DFT results

PBEsol+DMFT run on NbMo3Se7Te (No. 156), -2% biaxial strain in the (0001) plane finished: long-time d-shell moment in the paramagnet (maximum over sites) = 0.213 Bohr magnetons, largest equal-time local magnetic moment of any d shell = 1.760 Bohr magnetons, QP mass enhancement = 1.120
PET-OMAD-S (machine-learned potential) run on Cd2Hg2Te3S (No. 1) finished: compression modulus = 44 GPa
DFT (LDA) run on Cd2Pd6B (No. 225) finished: N(E) within ~0.2 eV of EF = 0.311 states/eV per atom
DFT-PBEsol run on RhSn2 (No. 70) finished: E_f = -0.41 eV atom⁻¹